Simulation summary

SiO2 film on the Si(110) substrate, Si atom (bonded to 3 Si at 2.35 to 2.40 Å; 2.2 Å from the defect's centre; 4.6 Å into the Si from the interface) at a Si vacancy (charge -1; spin moment 1 μB; 4.8 Å into the Si from the interface) in a stack | PBEsol ΔSCF on HSE06 geometries (remark: atoms' shifts narrowly missed their lab check; one small model of the interface; the mean of any spin-split line; includes a move of the unpaired electrons, which photoemission may not show; the frozen core made Si's shifts 12% too large in test molecules) | Si 2p binding energy shift with respect to the same atom without the defect -0.81 eV
P21/c Hf0.5Zr0.5O2 with 6.25% of the cations replaced by Ga, charge-balanced by O vacancies at 1.56% site concentration, clamped to the polar phase's (111) plane at -1% biaxial strain, in its own lowest orientation, one quasi-random Hf15Zr15Ga2O63 cell | PBEsol (remark: not checked against measurements; the monoclinic phase is strongly distorted) | average low-frequency dielectric constant at constant strain 25.5 | clamped out-of-plane static permittivity, long axis ≈55° and twofold axis ≈55° from the film normal, normal within its acute angle 23.8 | mean optical dielectric constant 5.08 | smallest principal component of the clamped static dielectric tensor 17.5 | intermediate principal value of the clamped static dielectric tensor 24.9 | largest principal static ε_r at constant strain 34.2
cubic Al3Sc (Pm-3m), unsupported (111) film with a thickness of 3.07 nm, made, 13 atomic layers | PBEsol on rescaled r²SCAN geometries (remark: not checked against measurements) | E − E_bulk per atom at 0 K 0.096 eV per atom | excess energy per unit nominal surface area at 0 K 1.39 J/m2
interstitial Pb in amorphous Al2O3, charge +2, mean over cells' lowest sites | r2SCAN (remark: a learned potential made the glass) | Bader partial charge of lead 1.38 e | N↑ − N↓ 0 μ_B
gas-phase dissociative electron attachment e⁻ + ZrCl(OMe)3 → Zr(OMe)3 + Cl⁻ | r²SCAN-D4//ωB97X-D3(BJ) (remark: not checked against measurements) | 0 K thermochemical threshold energy 1.60 eV
gas-phase reaction e + Ni(CO)2 → CO⁺ + Ni(CO) + 2e | r²SCAN-D4//ωB97X-D3(BJ) (remark: not checked against measurements) | 0 K thermochemical threshold energy 16.12 eV
AlN(10-10), with one F on each top Al and one H on each top N, after replacing 4.3 N per nm² by 3 F each, 0.93 nm² cell | r²SCAN+rVV10 (remark: a rebuilt layer, which a real surface needn't reach) | mean Bader atomic charge q_B of added F bonded to 2 neighboring Al, one or more of them over 0.6 Å higher than the F -0.93 e | average F-Al bond length for added F bonded to 2 Al (at least one of them more than 0.6 Å above the F) 1.822 Å
isolated system of one neutral cobalt atom and one neutral nickel atom, lowest electronic state found, spin-unrestricted | scalar-relativistic r²SCAN (remark: spin-contaminated, so the true ground state's may differ) | 2M_S at R = 0.25 Å 3 | 2M_S at R = 0.3 Å 3
orthorhombic Ru2Si (Pnma), stoichiometric crystal | RPBE + transition-state theory with r²SCAN vibrations (remark: the same calculation in r2SCAN missed its lab check on diffusion in compounds; a lower path may exist) | -d ln D/d(1/k_BT) at 300 °C, D being the net-transport (not tracer) diffusivity of Si along b 3.37 eV | log10 of the mass-transport (non-tracer) diffusion coefficient of Si along the b axis in cm²/s at 100 °C -46.5 | log10 of the mass-transport (non-tracer) diffusion coefficient of Si along the b axis in cm²/s at 300 °C -30.8 | log10 of the mass-transport (non-tracer) diffusion coefficient of Si along the b axis in cm²/s at 400 °C -26.4
silanol-terminated SiO2(101) in the α-cristobalite structure, α_OH = 4.9 OH/nm² (single silanols only), reaction O-Hf(NEtMe)3* + tBuOH → O-Hf(NEtMe)2(OtBu)* + HNEtMe (co-reactant's ligand exchange; following O-H* + Hf(NEtMe)4 → O-Hf(NEtMe)3* + HNEtMe; the grafted Hf is bonded to one O and one OH of the surface), 1.63 nm² cell | r²SCAN+rVV10 | QTAIM (Bader) charge of the reacting Hf atom at the transition state 2.53 e | QTAIM (Bader) charge of the reacting N atom at the transition state -1.25 e | QTAIM (Bader) charge of the reacting O atom at the transition state -1.23 e | QTAIM (Bader) charge of the reacting H atom at the transition state 0.59 e
hydroxylated (-111) face of monoclinic-phase HfO2 bearing 2.3 terminal and 2.3 bridging OH groups per square nanometer, surface O atom (bonded to Hf, and to Hf of the adsorbate; level with the adsorbate-free surface's top heavy atom) beside the adsorbed product of the step O-H* + O-HfI3* → (O)2HfI2* + HI (earlier: HfI4 binds at O-H and loses I as HI), coverage 0.76 per nm² | HSE06 ΔSCF on r²SCAN+rVV10 geometries (remark: its lab check passed, but had no case like this; the product may have lower forms) | O 1s binding energy (referenced to the vacuum level of the adsorbate-free surface, calibrated to one measured line) 534.55 eV | E_B(O 1s) − E_B(substrate O 1s) -0.64 eV
bare Mo(110), surface Mo atom (bonded to 10 Mo, and to C and Si of the adsorbate; 0.1 Å above the adsorbate-free surface's top heavy atom) beside reacted SiMe3(NMe2) (split into C4H12NSi (on Mo) and CH3 (on Mo)), coverage 0.89 per nm² | RPBE ΔSCF on r²SCAN+rVV10 geometries (remark: its lab check passed, but had no case like this; other products may be lower) | Mo 3d5/2 BE (vs. E_F, one-point calibration to experiment) 227.78 eV | E_B(Mo 3d5/2) − E_B(substrate Mo 3d5/2) -0.12 eV
gaseous MgCl(NEt2), name: chloro(diethylamido)magnesium | binary-encounter-Bethe (BEB) theory on Hartree-Fock orbitals with an ωB97M-V threshold (remark: not checked against measurements) | electron-impact total ionization cross section (TICS) at 50 eV 17.8 Å² | electron-impact total ionization cross section (TICS) at 70 eV 18.7 Å² | electron-impact total ionization cross section (TICS) at 100 eV 18.0 Å² | electron-impact total ionization cross section (TICS) at 200 eV 14.1 Å² | electron-impact total ionization cross section (TICS) at 500 eV 8.14 Å² | electron-impact total ionization cross section (TICS) at 1000 eV 4.90 Å²
the gas-phase dissociation Ir(MeCp)(cod) → Ir(MeCp) + cod, cod: 1,5-cyclooctadiene | r²SCAN-D4//ωB97X-D3(BJ) (remark: not checked against measurements) | bond cleavage energy at 0 K 5.29 eV
anatase-type TiO2 doped with 2 Ti-site In and 2 O-site F per 8 formula units, lowest arrangement found, stress-free | HSE06 on r²SCAN+rVV10 geometries (remark: the same calculation in r2SCAN+rVV10 missed its lab check; these methods wrongly put other TiO2 phases below rutile) | energy with the rutile phase taken as zero -34.8 meV per formula unit
beryllium- and titanium-codoped wurtzite AlN, with 12.5% and 12.5% of cation sites occupied, respectively, stress-free, one quasi-random Al36Be6Ti6N48 cell | r²SCAN+rVV10 | mean basal-plane Born effective charge of Al (⊥ c) 2.62 e | mean transverse (Born) effective charge Z*_T of Al for displacement and polarization along c 2.79 e | mean basal-plane Born effective charge of Ti (⊥ c) 3.45 e | mean transverse (Born) effective charge Z*_T of Ti for displacement and polarization along c 3.97 e | mean basal-plane Born effective charge of Be (⊥ c) 1.82 e | mean transverse (Born) effective charge Z*_T of Be for displacement and polarization along c 1.92 e
gas-phase reaction SnMe3(CH2tBu) → SnMe3 + CH2tBu | a collision-limit estimate on CCSD(T)//PBE0-D3(BJ) (remark: not checked against measurements) | log10 of the upper-bound first-order rate constant (s⁻¹) in the high-pressure limit at 200 °C -11.7 | log10 of the upper-bound first-order rate constant (s⁻¹) in the high-pressure limit at 300 °C -6.2 | log10 of the upper-bound first-order rate constant (s⁻¹) in the high-pressure limit at 400 °C -2.3
clean (101) surface of anatase TiO2 with 1.7 O nm⁻² exchanged for Cl at a ratio of 2 Cl per O, reaction O(surface) + 2 HCl(g) → 2 Cl(surface) + H2O(g), 1.16 nm² cell | HSE06//r²SCAN+rVV10 (remark: not checked against measurements) | average reaction energy from zero to this coverage -0.71 eV | average reaction energy from 0.9 per nm² to this coverage -0.70 eV
formation of singlet trigonal bipyramidal [GaF2(OH)(H2O)2] from singlet octahedral [GaF2(OH)(H2O)3] in aqueous solution, balanced by liquid water | PBE0-D3(BJ)/SMD//B3LYP-D4 with no outer waters (remark: not checked against measurements) | ΔG° at 25 °C -13.7 kJ mol⁻¹
wurtzite Al0.67Sc0.33N doped with Ti (18.8% of cation sites), charge-compensated by cation vacancies (6.25% of cation sites), stress-free, one quasi-random Al20Sc16Ti9N48 cell, single domain | r2SCAN (remark: the same calculation in r2SCAN+rVV10 missed its lab check) | 33 component of the piezoelectric strain tensor d 202.6 pm/V | 31 component of the piezoelectric strain tensor d -64.7 pm/V | 15 component of the piezoelectric strain tensor d -0.4 pm/V | thin-film piezoelectric coefficient d33,f along c, substrate-clamped 48.45 pm/V
gas-phase release of a singly charged fluorine cation from SnHF⁺ to form SnH | ωB97M-V//ωB97X-D3(BJ) (remark: not checked against measurements) | E_diss at 0 K 12.98 eV
clean Cu(111), MoO2Cl2 adsorbed on a full inhibitor layer of acetic acid (bound by AcOH → C2H3O2* + ½ H2; 6.7 per nm²), 1.48 nm² cell, gas at 10 Pa | transition-state theory on optB88-vdW//r²SCAN+rVV10 (remark: not checked against measurements; with estimated vibrations) | log10 of the equilibrium fractional coverage by the intact molecule at 400 °C, ignoring reactions -9.1
a-Al2O3 with OH coverage of 7.2 nm⁻², O atom (bonded to S, and to Al of the surface) of intact adsorbed MeSO3H, coverage 0.90 per nm² | HSE06 ΔSCF on r²SCAN+rVV10 geometries (remark: not checked against measurements; one small patch, and a learned potential made the glass; the surface is metastable, as it has a lower form; at best metastable, as a reacted form is lower) | O 1s BE shift (ref. S-bonded O in MeSO3H gas) -0.24 eV
electron-capture-induced dissociation of vapor-phase Mo(C6H6) into C6H6 and Mo⁻ | ωB97M-V//ωB97X-D3(BJ) (remark: not checked against measurements) | 0 K thermochemical threshold energy 0.56 eV
a-InGaZnO (In:Ga:Zn = 4:1:1), In atom (bonded to 6 O; 3.95 Å from the defect) at interstitial H (charge -1; as H on metal; nearest metals Zn at 1.7 Å, In at 2.1 Å, Ga at 2.2 Å, In at 3.2 Å and In at 3.7 Å) | r2SCAN (remark: not checked against measurements; a learned potential made the glass; usually not the lowest form at this charge; includes a lasting rearrangement of the glass; without the cell's charged background, about 0.2 eV higher per unit of positive charge; with the core hole its sign may differ) | ΔE_B(In 1s, initial state) with respect to the pristine-film In average -0.17 eV | defect-induced initial-state shift in the In 1s binding energy of the same atom 0.02 eV
gaseous WI5, name: tungsten pentaiodide | ωB97M-V//ωB97X-D3(BJ) | contribution of tungsten 5d atomic orbitals to the molecular orbital holding the excess electron in the relaxed anion 66 % | contribution of iodine 5p atomic orbitals to the molecular orbital holding the excess electron in the relaxed anion 32 % | r.m.s. radius of the attached electron's orbital in the geometry-optimised anion 2.0 Å
InGaZnO4 (P2/m), Li on Zn's site next to a vacancy of In, with its cations ordered, in its lowest form at each charge | HSE06 (remark: the pair may not be bound; the supercell may bias an open shell's anisotropy; not checked against measurements) | formation energy shift per percent of tensile biaxial (001) strain, q = -3, at E_F = E_V -95 meV/% | dE_f/dε (uniaxial stress ∥ [100], tensile ε > 0, q = -3, E_F = E_VBM) -11 meV/%
dissociative electron attachment to gas-phase IrOBr2 yielding IrBr2⁻ + O | ωB97M-V//ωB97X-D3(BJ) (remark: not checked against measurements; includes a large, rough spin-orbit shift) | 0 K thermochemical threshold energy 0.86 eV
Si(111) with each topmost Si atom capped by a single H, band of the symmetric Hf-Cl stretch of Cl bonded to Hf (one mode per cell) at the reacting site after the step Si-H* + HfCl4 → Si-HfCl3* + HCl, 1.2 nm² cell | PBEsol (remark: the product may have lower forms) | average length of the stretching bonds 2.292 Å
gas-phase reaction Si2Cl6 + HF → SiFCl3 + SiHCl3 | CCSD(T)//PBE0-D3(BJ) (remark: not checked against measurements) | reaction enthalpy change, ΔH_rxn (298 K) -143.5 kJ mol⁻¹
protonolysis reaction SiH3N(CH3)2(g) + HCl(g) → SiH2ClN(CH3)2(g) + H2(g) | ωB97X-D3(BJ) | interatomic distance R(Si-Cl) of the newly created bond in the first product 2.07 Å | Si–Cl Mayer bond order in the first product (new bond) 1.11 | partial atomic charge (Hirshfeld) on Si in product 1 0.36 e | d(H–H) of the new bond in the second product 0.76 Å | Mayer bond order of the new H-H bond in the second product 1.00
bond-breaking step that turns adsorbed CH3CH(CH3)CH3 into adsorbed CH3C(CH3)CH3 plus hydrogen adatom on Hf/N-terminated HfN(100) | optB88-vdW//rev-vdW-DF2 (remark: the same calculation in rev-vdW-DF2 missed its lab check; the program warned about an electronic state) | activation energy from the adsorbed reactant 1.45 eV | E_TS relative to the gas-phase reactant 0.92 eV